First-principles data

Q: What does RPBE//rev-vdW-DF2 give for the reaction N2H4* → 2 NH2* on Ru(0001) precovered with 2.0 CH2CHCHCH2 per nm² (1.02 nm² cell) (remark: not checked against measurements)?
A: The ΔE_rxn (species adsorbed separately) is -1.78 eV.